Within r2SCAN, Ga$_{2}$In$_{3}$Sb$_{5}$ (Cm) (-2.4% uniaxial deformation along [100]) is found to have a longest Ga bond length in the first coordination shell of 2.698 angstrom.
AuGaSSe (Cm) (+0.5% biaxial strain in the (001) plane) was studied in r2SCAN+D3(BJ), where its longest Ga bond length in the first coordination shell equals 2.545 angstrom and its strain component in the direction normal to (001) equals -0.788 %.
Within r2SCAN, AlGa$_{2}$In$_{3}$P$_{6}$ (Cm) (-1% uniaxial deformation along [100]) is found to have a longest Ga bond length in the first coordination shell of 2.431 angstrom and an average strain perpendicular to the loading direction of 0.233 %.
AlGaN$_{2}$ (Pm) (biaxial ε$_{∥}$ = -1.5%, (100) plane) was studied in PBEsol, where its longest Ga bond length in the first coordination shell equals 2.112 angstrom and its strain component in the direction normal to (100) equals 0.708 %.
Within PBEsol, Ga$_{2}$Li$_{2}$Se$_{3}$S (Cm) (biaxial ε$_{∥}$ = -1%, (001) plane) is found to have a longest Ga bond length in the first coordination shell of 2.554 angstrom and a strain component in the direction normal to (001) of 1.021 %.
Within PBEsol, Ga$_{2}$PAs (Pmn2$_{1}$) is found to have a longest Ga bond length in the first coordination shell of 2.449 angstrom.
GaInSeTe (Ima2) (biaxial ε$_{∥}$ = -1%, (001) plane) was studied in PBEsol, where its longest Ga bond length in the first coordination shell equals 2.649 angstrom and its strain component in the direction normal to (001) equals 0.807 %.
Within PBEsol, Ga2O3 (Pbcn) (-1.2% biaxial strain in the (001) plane) is found to have a longest Ga bond length in the first coordination shell of 2.105 angstrom and a strain component in the direction normal to (001) of 0.946 %.
Within r2SCAN, AlGa$_{3}$In$_{2}$As$_{6}$ (P1) (biaxial ε$_{∥}$ = -2.4%, (001) plane) is found to have a longest Ga bond length in the first coordination shell of 2.473 angstrom and a strain component in the direction normal to (001) of 1.085 %.
Within PBE, GaCo$_{4}$Ge$_{3}$ (Pmc2$_{1}$) (pressurized to 4.5 GPa) is found to have a longest Ga bond length in the first coordination shell of 2.931 angstrom and a dilatation ΔV/V of -2.876 %.
beta-GaAlO3 (C2/m) (-3% uniaxial strain along [010]) was studied in PBE, where its longest Ga bond length in the first coordination shell equals 2.103 angstrom and its average strain perpendicular to the loading direction equals 0.838 %.
AlGa$_{3}$As$_{4}$ (Pmm2) was studied in PBEsol, where its longest Ga bond length in the first coordination shell equals 2.456 angstrom.
ordered InAl0.5Ga0.5S3 (P1) was studied in r2SCAN, where its longest Ga bond length in the first coordination shell equals 2.346 angstrom.
Al$_{2}$Ga$_{2}$InScN$_{6}$ (Cm) (biaxial ε$_{∥}$ = -0.5%, (100) plane) was studied in r2SCAN, where its longest Ga bond length in the first coordination shell equals 2.012 angstrom and its strain component in the direction normal to (100) equals 0.431 %.
Within PBEsol, GaCoNa$_{2}$O$_{4}$ (C2/m) (+1.6% uniaxial deformation along [010]) is found to have a longest Ga bond length in the first coordination shell of 2.019 angstrom and an average strain perpendicular to the loading direction of -0.356 %.
Within PBE, Ga$_{6}$AlScO$_{12}$ (P1) (biaxial ε$_{∥}$ = +0.75%, (001) plane) is found to have a longest Ga bond length in the first coordination shell of 2.303 angstrom and a strain component in the direction normal to (001) of -0.539 %.